Calculated properties

We ran transition-state theory on ωB97M-V//r2SCAN+rVV10 on BCl3 adsorbed on SiO₂ (amorphous, dried, strained exposed Si, 1.4 free OH/nm²) (at a gas pressure of 10 Pa, in a 1.45 nm² simulation cell) (remark: not checked against measurements; one patch of a glass that a learned potential made; the slab has a lower form) and found that its log10 of the equilibrium fractional coverage by the intact molecule, ignoring reactions (250 °C) is -7.0.
When tetrakis(tert-butoxo)hafnium adsorbed on a full inhibitor layer of ethanol (bound by EtOH → C2H5O* + ½ H2; 5.7 per nm²), less one molecule per cell, on clean Ru(0001) (at a gas pressure of 10 Pa, in a 1.57 nm² simulation cell) is calculated with transition-state theory on r2SCAN+rVV10 (remark: not checked against measurements; with estimated vibrations), the log10 of the equilibrium fractional coverage by the intact molecule, ignoring reactions (250 °C) is -9.2.
We ran transition-state theory on r2SCAN+rVV10 on bis(ethylcyclopentadienyl)ruthenium adsorbed on a full inhibitor layer of HCOOH (bound by HCOOH → CHO2* + ½ H2; 5.6 per nm²), less one molecule per cell, on bare TiN(100) surface (at a gas pressure of 10 Pa, in a 1.78 nm² simulation cell) (remark: not checked against measurements; with estimated vibrations) and found that its log10 of the equilibrium fractional coverage by the intact molecule, ignoring reactions (250 °C) is -5.8.
We ran transition-state theory on r2SCAN+rVV10 on MoCl5 adsorbed on a full inhibitor layer of CF3C2H4SH (bound by CF3C2H4SH + NH2* → C3H4SF3* + NH3; 3.4 per nm²), less one molecule per cell, on NH₂/NH-terminated amorphous Si₃N₄ (4.3 NH₂/nm², 4.3 NH/nm²) (at a gas pressure of 10 Pa, in a 1.16 nm² simulation cell) (remark: not checked against measurements; one patch of a glass that a learned potential made; the reference layer relaxed to a lower form; the slab has a lower form; with estimated vibrations) and found that its log10 of the equilibrium fractional coverage by the intact molecule, ignoring reactions (400 °C) is -6.6.
We ran transition-state theory on rev-vdW-DF2//r2SCAN+rVV10 on HfI4 adsorbed on a full inhibitor layer of butanethiol (bound by BuSH + OH* → C4H9S* + H2O; 3.3 per nm²) on OH-terminated amorphous HfO₂ (6.7 OH nm⁻²) (at a gas pressure of 10 Pa, in a 1.19 nm² simulation cell) (remark: not checked against measurements; one patch of a glass that a learned potential made; with estimated vibrations) and found that its log10 of the equilibrium fractional coverage by the intact molecule, ignoring reactions (250 °C) is -5.6.
We ran transition-state theory on rev-vdW-DF2//r2SCAN+rVV10 on hexamethyldisilazane adsorbed on clean Mo(110) (at a gas pressure of 10 Pa, in a 1.12 nm² simulation cell) (remark: this method missed its lab check on desorption) and found that its log10 of the equilibrium fractional coverage by the intact molecule, ignoring reactions (250 °C) is -7.1.
We ran transition-state theory on optB88-vdW//r2SCAN+rVV10 on (cyclopentadienyl)tris(dimethylamido)hafnium adsorbed on a full inhibitor layer of aniline (bound by aniline → C6H6N* + ½ H2; 5.4 per nm²), less one molecule per cell, on clean Cu(111) (at a gas pressure of 10 Pa, in a 1.48 nm² simulation cell) (remark: not checked against measurements; with estimated vibrations) and found that its log10 of the equilibrium fractional coverage by the intact molecule, ignoring reactions (250 °C) is -8.2.
We ran transition-state theory on rev-vdW-DF2//r2SCAN+rVV10 on MoCl5 adsorbed on a full inhibitor layer of CF3C2H4SH (bound by CF3C2H4SH + OH* → C3H4SF3* + H2O; 2.7 per nm²) on OH-terminated amorphous Al₂O₃ (7.2 OH nm⁻²) (at a gas pressure of 10 Pa, in a 1.11 nm² simulation cell) (remark: not checked against measurements; one patch of a glass that a learned potential made; the slab has a lower form; with estimated vibrations) and found that its log10 of the equilibrium fractional coverage by the intact molecule, ignoring reactions (400 °C) is -3.5.